Simulation summary

We ran PBEsol on CsLiO2Zn in I-4m2 and found that its static k value is 15.0. When C7Si6Sn in I-4m2 is calculated with PBEsol (remark: doubtful), the static k value is 11.0.